{"formula": "α-Al2O3", "sg": "R-3c", "case": "carbon replacing aluminum (C_Al), q = +1, C relaxed off-site, no electron–phonon scattering, defect density 1e20 cm⁻³, isotropic average", "xc": "HSE06 (partly with r2SCAN force constants) + T-matrix and Boltzmann transport", "remark": "the same calculation in r2SCAN missed its lab check on dopants that give free carriers; the defect's scattering is probably a little low", "LTC at 300 K with the defect modelled solely by changes in interatomic force constants [W/(m·K)]": 28.2}
{"formula": "the aqueous equilibrium [TeO(OH)5]⁻ + H3PO4 ⇌ [Te(HPO4)(OH)5]⁻ + H2O", "case": "ligand, in any protonation state: phosphate", "xc": "r2SCAN-D4/SMD//B3LYP-D4 with no outer waters", "remark": "not checked against measurements, and ωB97M-V/SMD's mean absolute error on binding constants is 8.1 log units", "logarithm of the equilibrium constant (log_10 K) at 25 °C": 8.6}
{"formula": "interstitial H in amorphous In-Zn oxide (In:Zn = 1:5)", "case": "150-atom sample no. 2", "xc": "r2SCAN + transition-state theory", "remark": "a learned potential made the glass; the activation energy is too high, to judge by measurements", "activation energy of the defect's diffusivity at charge +1, 100 to 400 °C [eV]": 1.19, "common logarithm of the pre-exponential diffusion constant D₀ in cm² s⁻¹, charge state +1, 100 to 400 °C": -1.5}
{"formula": "gas-phase reaction SnH3Cl → SnH3 + Cl", "xc": "ωB97M(2)//PBE0-D3(BJ)", "BDE at 298 K [kJ/mol]": 388.0}